{"compound": "SrCaTi2O6", "space_group": "P4/mmm", "system": "SL with (m, n) = (2, 2)", "method": "HSE06", "median optical transition energy E_med [eV]": 8.497}